Calculated properties

r²SCAN on PBEsol geometries run on Si2Ti [Fddd], random substitution of silicon by fluorine, 9% of Si sites, equivalent to 6.2 per 100 total lattice sites (remark: many defects may have changed form on relaxing) finished: approximate percentage of the projected density of states at E_F on Ti atoms = 81 %, approximate percentage of the projected density of states at E_F on Si atoms = 17 %, approximate percentage of the projected density of states at E_F on F atoms = 2 %
binary-encounter-Bethe (BEB) theory on G0W0 levels//ωB97X-D3(BJ) run on gaseous HfCp2Me, name: bis(cyclopentadienyl)(methyl)hafnium (remark: not checked against measurements) finished: 8 eV total electron ionisation (EI) cross-section = 0.745 Å², 10 eV total electron ionisation (EI) cross-section = 2.12 Å², 12 eV total electron ionisation (EI) cross-section = 4.26 Å², 15 eV total electron ionisation (EI) cross-section = 8.29 Å², 20 eV total electron ionisation (EI) cross-section = 15.4 Å², 30 eV total electron ionisation (EI) cross-section = 25.3 Å²
PBEsol on HSE06 geometries run on alpha-Al2O3, complex of a Ge-on-Al substitution and a N-on-O substitution, charge +1, spin 1/2, about C1 symmetry, nucleus: Al with 5 O at 1.82 to 1.98 Å and 1 N at 2.05 Å, 2.05 Å from the atom with the most spin finished: net spin within the atom's Voronoi cell = 0.006 electrons
rev-vdW-DF2 run on reaction Al(Me-amd)(C2H5)* → Al(Me-amd)* + C2H5* on Al/Cu-terminated θ-CuAl2(101), Me-amd: N,N'-dimethylacetamidinate (remark: this method puts whole depositions too far uphill) finished: ΔE_r (each adsorbed species calculated separately) = 0.16 eV
DFT-r2SCAN run on C migration along the fcc Ir Σ11 (113)[1-10] symmetric tilt GB (remark: this method missed its lab check) finished: diffusion barrier of interstitial C along [1-10] = 0.98 eV, diffusion barrier of interstitial C along [33-2] = 1.10 eV
r²SCAN+rVV10 run on cubic zinc-blende AlN with 8.33% of the cations substituted by In and 8.33% by Lu, σ = 0, single SQS configuration, Al40In4Lu4N48 (remark: the same calculation in HSE06 missed its lab check) finished: computed bandgap energy (counting any defect levels) = 3.53 eV
HSE06 ΔSCF on r²SCAN geometries run on rutile O2Ti, complex of an Al-on-Ti substitution and a Ga-on-Ti substitution, charge -2, atom: Al with 6 O at 1.89 to 1.95 Å, part of the defect (remark: such values missed their lab check, which had only other elements) finished: Al 2p core-level binding energy shift relative to substitutional Al on the Ti site in charge state -1 = -0.06 eV
DFT-HSE06 run on oxygen interstitial close to the amorphous Al2O3/amorphous InGaZnO4 interface, 1.5 Å from interface 2 inside amorphous InGaZnO4, coordinated by 1 Al + 1 O in the 0 charge state and by 1 Al + 2 In in the -2 state (remark: one site in one model; this method missed its lab check) finished: isotropic part of the 17O hyperfine tensor at the atom with the largest spin, charge state -1 = -41.2 MHz
PBEsol on r²SCAN geometries run on Ag-for-W substitution in amorphous W50Si20N30, average over sites (remark: not checked against measurements; a learned potential made the glass; some hops end in hardly any well; only 2 sites gave a value; sites were chosen for an easy hop of the host's atom) finished: ΔE‡ for the hop into a neighboring W vacancy = 0.20 eV
r²SCAN ΔSCF run on AsGa, complex of antisite Ga on the As sublattice and a vacant As site, charge -1, atom: Ga with 3 As at 2.39 to 2.40 Å, 2.9 Å from the defect (remark: such values missed their lab check, which had only other elements; one k-point can split like atoms by about 0.3 eV) finished: initial-state contribution to the Ga 2p core-level shift relative to the perfect crystal = 0.42 eV
a collision-limit estimate on CCSD(T)//PBE0-D3(BJ) run on the gas-phase reaction Cu(hfac)(NCMe) → Cu(hfac) + MeCN, NCMe: acetonitrile, hfac: hexafluoroacetylacetonato (remark: not checked against measurements) finished: log10 of an upper bound on the high-pressure rate constant in s⁻¹ at 200 °C = 1.9, log10 of an upper bound on the high-pressure rate constant in s⁻¹ at 300 °C = 4.5, log10 of an upper bound on the high-pressure rate constant in s⁻¹ at 400 °C = 6.4
DFT-HSE06 run on CdTe, Mo-on-Cd substitution, spin-polarized, total moment 2 μB at charge state +2 and 3 μB at charge state +1 finished: mass-weighted displacement ΔQ between charge states +2 and +1 = 6.35 amu^½ Å, largest atom displacement on changing charge state, +2/+1 = 0.24 angstrom
DFT-r2SCAN run on a-InGaO (In:Ga = 2:1), Ga atom (bonded to 4 O; 2.81 Å from the defect) at interstitial H (charge -1; as a hydroxyl; nearest metals In at 2.6 Å, In at 2.8 Å, In at 2.8 Å, In at 2.8 Å and Ga at 2.8 Å) (remark: such values missed their lab check; a learned potential made the glass; metals trap two of the electrons, and in HSE06 such forms are almost never as stable as charge +1; includes a lasting rearrangement of the glass) finished: ⁷¹Ga C_Q = -8.1 MHz, asymmetry η_Q of the quadrupole coupling tensor = 0.66
r²SCAN+rVV10 on rescaled rev-vdW-DF2 geometries run on fluorine outdiffusion at the rhodium (100) surface, 10.4 F/nm² adlayer (6 per cell), initial state: weakest-bound atom at its most stable site up to 2.15 Å deep, final state: at its most stable surface site, others adsorbed throughout (remark: not checked against measurements; metastable, as a structure with another adatom moved lies lower; the saddle leads to a state with another adatom moved; not the effective barrier, as the route passes a lower minimum that would trap the atom) finished: energy of the saddle point relative to the starting site, without zero-point energy = 0.01 eV
HSE06 on r²SCAN geometries run on amorphous Ga-Zn oxide (Ga:Zn = 1:2), Zn atom (bonded to 4 O; 3.54 Å from the defect) at interstitial H (charge +1; as a hydroxyl; nearest metals Ga at 2.4 Å, Zn at 2.5 Å, Zn at 2.6 Å, Zn at 2.8 Å and Ga at 2.9 Å) (remark: such values missed their lab check; a learned potential made the glass; includes a lasting rearrangement of the glass; the sign means little, as η is near 1) finished: nuclear quadrupole coupling constant C_Q of ⁶⁷Zn = -16.1 MHz
rev-vdW-DF2 run on single Zn atom adsorbed on clean orthorhombic NiSi(010) (Pnma axes, b shortest) (remark: the same calculation in r2SCAN+rVV10 missed its lab check on metal adatoms; probably depends on the cell's size; the thin slab distorts; the surface is metastable, as it has a lower form) finished: adsorption energy referenced to the isolated gas-phase atom (negative if bound) = -1.506 eV
RPBE-D3(0) on r²SCAN+rVV10 geometries run on one Si atom on unsupported pristine single-layer graphene, at its landing site finished: total spin magnetic moment = 2 μ_B
RPBE//r²SCAN+rVV10 run on ScF3 (100) facet at its site of sixfold coordination, reaction Sc* + 3 F* + HI(g) → Sc vacancy + ScF2I(g) + HF(g) at a top Sc atom (originally bonded to 6 F), surface area of 1.62 nm² per cell (remark: r2SCAN+rVV10 missed its lab check on which materials etch; includes a rearrangement of the surface; the vacancy's form may be peculiar to r2SCAN+rVV10) finished: total reaction energy per atom removed = 4.40 eV
DFT-r2SCAN run on GaN, complex of a B-on-Ga substitution and a Ca-on-Ga substitution, charge -1, Cs symmetry, local vibrational mode: the 8th highest of 8 found about its light atoms, in a phonon gap (remark: its lab check passed, but had no case like this; the structure may be metastable in r2SCAN) finished: harmonic frequency ω = 447 cm⁻¹, harmonic LVM frequency for ¹⁰B instead of ¹¹B at the defect B site = 451 cm⁻¹
r²SCAN+rVV10 on rev-vdW-DF2 geometries run on pristine Mo(110), ordered monolayer of the carboxylic acid C7H5F9O2 (R-COOH → RCOO* + ½ H2, R = 1H,1H,2H,2H-perfluorohexyl), areal density 2.38 nm⁻², 1-molecule supercell (remark: this kind of calculation missed its lab check; such changes were mostly too negative; a carboxylate has bent over, and binds through its carbon too) finished: work function change upon coating = 0.37 eV
rev-vdW-DF2 on r²SCAN+rVV10 geometries run on one Br atom on free-standing monolayer 1H-WSe2 lacking two Se atoms, one from each face and as near each other as possible, translocation transition state (remark: bonds of the sheet break open; new bonds form within the sheet; an electronic state is unsure) finished: total spin magnetic moment = 1 μ_B
r²SCAN+rVV10 run on DB_As (back bonds to two Ga and one In) near the interface of Al2O3 with (110)-oriented In0.5Ga0.5As, 1.0 Å into the In0.5Ga0.5As from interface 1, the upper (110) face of In0.5Ga0.5As against Al2O3, total charge 0, reaction: As• + H2O → As-OH + H (remark: one path at one site in one model; the released atom ends up bonded, not free; an end point may not be fully relaxed; more than one step, with one saddle converged; the path dips below its start; not checked against measurements) finished: forward reaction barrier = 1.34 eV
PBEsol with a finer k-mesh on r²SCAN+rVV10 geometries run on wurtzite Al0.67Sc0.33N(0001) capacitor with short-circuited Mo(110) electrodes, 8 cation planes thick, ordered alloy with zigzag chains of the rarer cation, bcc Mo strained to fit the film, abrupt single-domain model, with 1/3 H added for each outermost cation at its top interface, polarized away from the top interface (remark: the same calculation in HSE06 missed its lab check) finished: electron injection barrier at the electrode from which the polarization points away = 0.85 eV, n-type Schottky barrier with polarisation pointing towards the interface = 1.15 eV, p-type Schottky barrier with polarisation pointing away from the interface = 1.97 eV, hole injection barrier at the electrode to which the polarization points = 1.68 eV
PBEsol on r²SCAN geometries run on Ti2CN [I41/amd], Li migration by the vacancy mechanism, an ordered alloy, on Ti's site, paired with a vacancy of Ti (remark: not checked against measurements) finished: solute–vacancy binding enthalpy at 0 K (positive when the pair is bound) = -0.12 eV